Calculated properties

- Ga1 N1, Be–As complex (Be_Ga–As_N), charge +1, Cs symmetry, local vibrational mode: the 2nd highest of 7: RPBE at r2SCAN's lattice (remark: the structure may be metastable in r2SCAN; the structure changed as it relaxed; may lie within the host's longitudinal optical band) harmonic wavenumber 778 cm-1
- gas-phase ion-pair formation e⁻ + CuCp(OH) → CuCp⁺ + OH⁻ + e⁻: CCSD(T)//ωB97X-D3(BJ) (remark: not checked against measurements) thermochemical threshold energy at 0 K 8.70 eV